formula  system  theory  remark  ΔBE(Ga 2p) relative to the Ga mean in the defect-free film [eV]
amorphous InGaZnO4  Ga atom (neighbours O at 1.85, 1.85, 1.87 and 1.87 Å; nearest metal Ga at 3.03 Å; 3.84 Å from the defect) at interstitial H (charge +1; as a hydroxyl; nearest metals Zn at 2.2 Å, Zn at 2.4 Å, In at 2.5 Å, Ga at 2.7 Å and Ga at 2.8 Å)  r2SCAN ΔSCF  not checked against measurements; a learned potential made the glass; without the cell's charged background, about 0.2 eV higher per unit of positive charge  0.31